Simulation summary

SrSbBr (P2_1/m) by r2SCAN+rVV10 => E_f -1.66 eV/atom
C4HClN2S2 (P2_1/c) by r2SCAN+rVV10 => E_f 0.22 eV/atom
La2Ir4As3P (P-4m2) by DFT-r2SCAN => E_f -0.96 eV/atom
LaMg2Pd2 (I4/mmm) by DFT-r2SCAN => E_f -0.66 eV/atom
CsZn2(BO3)F2 (R32) by DFT-r2SCAN => E_f -2.38 eV/atom
Zr2VAl (P4/mmm) by DFT-r2SCAN => E_f -0.25 eV/atom
Nb4Mn5Al (P4/mmm) by DFT-r2SCAN => E_f -0.03 eV/atom
YbGeF7 (P2_1) by DFT-r2SCAN => E_f -3.31 eV/atom
La3Pd3Al8 (C2/m) by DFT-r2SCAN => E_f -0.68 eV/atom
Si2N3H (Cmc2_1) by DFT-r2SCAN => E_f -1.09 eV/atom
C5H12ClGaO (P2_1/c) by r2SCAN+rVV10 => E_f -0.40 eV/atom
Ba4SrIn5 (P4/mmm) by DFT-r2SCAN => E_f -0.53 eV/atom
K2NaNpO4 (P2/m) by r2SCAN+U => E_f -2.49 eV/atom
Au2Sb3 (R-3m) by r2SCAN+rVV10 => E_f -0.01 eV/atom
C14H10CuI2O5 (P-1) by r2SCAN+rVV10 => E_f -0.27 eV/atom
TmCo3P2 (Pmmn) by DFT-r2SCAN => E_f -0.92 eV/atom
NbFeRhZn (F-43m) by DFT-r2SCAN => E_f -0.24 eV/atom
VB3 (C2/m) by DFT-r2SCAN => E_f -0.55 eV/atom
YTa(PO4)2(SO4) (Cc) by DFT-r2SCAN => E_f -2.59 eV/atom
RbGdCdS3 (Cmcm) by r2SCAN+rVV10 => E_f -1.65 eV/atom
YScCuAg (P4mm) by DFT-r2SCAN => E_f -0.26 eV/atom
Sr3Rh4Si4 (I-43m) by DFT-r2SCAN => E_f -0.86 eV/atom
Ba3U2PuO9 (C2/m) by r2SCAN+U => E_f -3.40 eV/atom
Ca2Pd6Sn (P-3m1) by DFT-r2SCAN => E_f -0.61 eV/atom
FrNbTe3 (P6_3mc) by r2SCAN+rVV10 => E_f -0.75 eV/atom
Sr2Mg5Al5 (Pmmm) by DFT-r2SCAN => E_f -0.12 eV/atom
CaAu8Zn4 (I4/mmm) by DFT-r2SCAN => E_f -0.36 eV/atom
Na2BaU2O7 (I4/mmm) by r2SCAN+U => E_f -3.15 eV/atom
Rb3PbCr2Br9 (Cm) by r2SCAN+U+rVV10 => E_f -1.38 eV/atom
BiCrBr6 (C2) by r2SCAN+U+rVV10 => E_f -0.89 eV/atom
Fe5Si2B (I4/mcm) by DFT-r2SCAN => E_f -0.22 eV/atom
MgHfIrPt (I-4m2) by DFT-r2SCAN => E_f -0.96 eV/atom